PBEsol predicts that gamma titanium aluminide has a density of states within about 0.2 eV of the Fermi level of 0.924 states/eV per atom and a mean Fermi velocity of 3.628 10⁵ m/s.

PBE predicts that the (010) surface plane of CuAl3 (R-3m, No. 166) (7.0 Å film) (remark: doubtful) has a density of states within about 0.2 eV of the Fermi level of 0.350 states/eV per atom.

LDA predicts that the (11-20) surface plane of RuIrSi4 (R-3m, No. 166) (8.0 Å film) has a density of states within about 0.2 eV of the Fermi level of 0.611 states/eV per atom.

PBE predicts that nickel monoaluminide (R-3m, No. 166) has a density of states within about 0.2 eV of the Fermi level of 0.405 states/eV per atom and a mean Fermi velocity of 6.278 10⁵ m/s.

PW91 predicts that the (010) surface plane of cobalt monoboride (Pnma, No. 62) (9.1 Å film) (remark: doubtful) has a density of states within about 0.2 eV of the Fermi level of 0.277 states/eV per atom.

LDA gives the (10-10) surface of ZrHfC2 (R-3m) (5.7 Å film) a density of states within about 0.2 eV of the Fermi level of 0.702 states/eV per atom.

vdW-DF-C09 predicts that the (100) surface plane of RuCuAl4 (I422, No. 97) (6.0 Å film) has a density of states within about 0.2 eV of the Fermi level of 0.657 states/eV per atom.

WC gives L12 Ni3Fe (Pm-3m, No. 221) a density of states within about 0.2 eV of the Fermi level of 0.696 states/eV per atom, a spin polarisation near the Fermi level of -56.50 % and a largest spin moment on one atom of 2.870 μB. When Ni3Fe (Pm-3m) is measured, the ordered moment is 2.99 μB (Cu3Au type, for Fe, ordered state).

r²SCAN predicts that the (11-20) surface plane of SrGaAl2As (P3m1, No. 156) (6.4 Å film) has a density of states within about 0.2 eV of the Fermi level of 0.303 states/eV per atom.

revPBE predicts that the (101) surface plane of CoNiSi4 (P4/mmm, No. 123) (12.3 Å film) has a density of states within about 0.2 eV of the Fermi level of 0.259 states/eV per atom.

optB86b-vdW predicts that CoNiSi2 (P2_1, No. 4) has a density of states within about 0.2 eV of the Fermi level of 0.417 states/eV per atom.

PBEsol predicts that a (001)-oriented slab of Ru2Al3 (about 14 Å thick, with Ge for the outermost Al) has a density of states within about 0.2 eV of the Fermi level of 0.260 states/eV per atom.

PBEsol predicts that the (110) surface plane of bcc niobium (14.0 Å film) has a density of states within about 0.2 eV of the Fermi level of 1.415 states/eV per atom.

WC predicts that the (100) surface of SrPd2Ge2 (I4/mmm) (4.4 Å film) has a density of states within about 0.2 eV of the Fermi level of 0.592 states/eV per atom.

r²SCAN gives a two-dimensional (2D) nanosheet of HfSeTe (P-3m1, No. 164) (1 layer) a density of states within about 0.2 eV of the Fermi level of 0.131 states/eV per atom.

PBE+D3(BJ) predicts that the (110) surface plane of LiAg2Cd (Fm-3m, No. 225) (9.1 Å film) (remark: doubtful) has a density of states within about 0.2 eV of the Fermi level of 0.411 states/eV per atom.

r²SCAN gives NiFe (C2/m, No. 12) a density of states within about 0.2 eV of the Fermi level of 0.780 states/eV per atom, a mean Fermi velocity of 3.428 10⁵ m/s, a spin polarisation near the Fermi level of -65.05 % and a largest spin moment on one atom of 2.961 μB. Experiment gives Fe0.5Ni0.5 (alloy, Fm-3m) an ordered moment of 2.6 μB (for Fe, neutron diffraction and magnetometry).

PBEsol gives TiTaRu2 (Fm-3m, No. 225) (remark: doubtful) a density of states within about 0.2 eV of the Fermi level of 0.827 states/eV per atom.

PBEsol predicts that the (0001) surface plane of Al2Cu (P-3m1, No. 164) (18.7 Å film) has a density of states within about 0.2 eV of the Fermi level of 0.394 states/eV per atom.

PBE predicts that the (010) surface plane of B33 ZrNi (Cmcm, No. 63) (9.9 Å film) has a density of states within about 0.2 eV of the Fermi level of 0.897 states/eV per atom.

PBEsol predicts that γ-TiCu (P4/nmm) has a density of states within about 0.2 eV of the Fermi level of 0.601 states/eV per atom and a mean Fermi velocity of 3.942 10⁵ m/s.

PBE gives the (001) surface plane of Ni2PdSb4 (C2/m, No. 12) (15.9 Å film) a density of states within about 0.2 eV of the Fermi level of 0.519 states/eV per atom.

PBEsol predicts that the (10-10) surface of SiC (P63/mmc) (12.4 Å film) has a density of states within about 0.2 eV of the Fermi level of 0.357 states/eV per atom.

PBEsol predicts that a (10-10)-oriented slab of NiCu2Al3 (about 7 Å thick ({211} on the underlying cubic axes), with In for the outermost Al) has a density of states within about 0.2 eV of the Fermi level of 0.381 states/eV per atom.

LDA predicts that the (100) surface plane of IrNiSi2 (Pmn2_1, No. 31) (5.2 Å film) has a density of states within about 0.2 eV of the Fermi level of 0.452 states/eV per atom.

LDA gives PtNiSi2 (P4mm, No. 99) a density of states within about 0.2 eV of the Fermi level of 0.251 states/eV per atom and a mean Fermi velocity of 5.777 10⁵ m/s.

LDA gives the (100) surface plane of beta-tin (I4_1/amd, No. 141) (8.7 Å film) a density of states within about 0.2 eV of the Fermi level of 0.574 states/eV per atom.

PBE predicts that the (111) surface plane of face-centered cubic cobalt (12.2 Å film) has a density of states within about 0.2 eV of the Fermi level of 0.982 states/eV per atom, a spin polarisation near the Fermi level of -69.61 % and a largest spin moment on one atom of 1.725 μB.

PBE gives the (001) surface plane of niobium disulfide (P4_2/mnm, No. 136) (9.9 Å film) a density of states within about 0.2 eV of the Fermi level of 0.419 states/eV per atom.

vdW-DF2 gives CoNiGeSi (Pmc2_1, No. 26) a density of states within about 0.2 eV of the Fermi level of 0.331 states/eV per atom.

PBEsol predicts that a (11-20) film of SrGaAl (about 11 Å thick, with Sn for the outermost Al) has a density of states within about 0.2 eV of the Fermi level of 0.634 states/eV per atom.

PBEsol gives the (10-11) surface plane of Sn4As3 (R-3m, No. 166) (7.0 Å film) (remark: doubtful) a density of states within about 0.2 eV of the Fermi level of 0.284 states/eV per atom.